Simulation summary

DFT-r2SCAN gives Li₅HgCd₄ (P4/mmm, No. 123) a lightness (L*) of 92, an a* coordinate in CIELAB color space of -1, a b* value of -2 and a CIELAB chroma C* of 3.
DFT-r2SCAN predicts that Zr₃Pt₄ (R3̄, No. 148) has a lightness (L*) of 77, an a* coordinate in CIELAB color space of 1, a b* value of 6 and a CIELAB chroma C* of 6.
DFT-r2SCAN predicts that CeHf₃N₄ (R3̄m, No. 166) has a lightness (L*) of 86, an a* coordinate in CIELAB color space of -2, a b* value of 13 and a CIELAB chroma C* of 13.
DFT-r2SCAN predicts that Cs₇O (P6̄m2, No. 187) has a lightness (L*) of 50, an a* coordinate in CIELAB color space of 17, a b* value of 36 and a CIELAB chroma C* of 40.
DFT-r2SCAN predicts that HfGe (Fm3̄m, No. 225) has a lightness (L*) of 75, an a* coordinate in CIELAB color space of 0.00, a b* value of 0.00 and a CIELAB chroma C* of 0.00.
DFT-r2SCAN predicts that Ca₂InSn (Fm3̄m, No. 225) has a lightness (L*) of 82, an a* coordinate in CIELAB color space of -1, a b* value of 14 and a CIELAB chroma C* of 14.
DFT-r2SCAN gives Y₂Ir₃Ge (P6₃/mmc, No. 194) a lightness (L*) of 76, an a* coordinate in CIELAB color space of -1, a b* value of -5 and a CIELAB chroma C* of 5.
DFT-r2SCAN predicts that Ag₄Au (C2/m, No. 12) has a lightness (L*) of 97, an a* coordinate in CIELAB color space of -5, a b* value of 13 and a CIELAB chroma C* of 14.